Calculated properties

Hf₂Zr₃O₁₀ in R3̄m, external pressure of 2 GPa
functional: DFT-PBE
(V − V_0)/V_0: -0.808 %

WMoN₂ in P3m1
functional: SevenNet-0 (machine-learned potential)
heat of formation: -0.37 eV per atom